First-principles data

ωB97M-V//ωB97X-D3(BJ) gives the gas-phase ion-pair formation e⁻ + B(vinyl)Cl2 → BCl2⁺ + C2H3⁻ + e⁻ (remark: not checked against measurements) a thermochemical threshold energy at 0 K of 11.56 eV.